{"compound": "O(2×1)/Mo(110) with threefold-hollow adsorption at θ_O = 0.5", "system": "surface Mo atom (bonded to O, H and 10 Mo; 1.2 Å below the adsorbate-free surface's top heavy atom; one of 2 alike) beside reacted SiH2(NEt2)2 (split into C8H21N2Si (on O) and H (on Mo)), coverage 0.55 per nm²", "method": "r2SCAN ΔSCF on r2SCAN+rVV10 geometries", "remark": "its lab check passed, but had no case like this; other products may be lower", "Mo 3d5/2 binding energy (referenced to the Fermi level, calibrated to one measured line) [eV]": 228.02, "Mo 3d5/2 CLS relative to the substrate component [eV]": 0.13, "initial-state contribution to the Mo 3d5/2 core-level shift relative to the substrate peak [eV]": 0.27, "final-state (screening) contribution to the Mo 3d5/2 binding energy shift from the substrate line [eV]": -0.14}